amorphous SiO2 with one added Be atom, charge +1, mean over cells' lowest sites by r2SCAN (remark: this method missed its lab check; a learned potential made the glass; charge or spin leaves the guest in some cells) => d_min(Be–X), X = any neighbouring atom 1.45 Å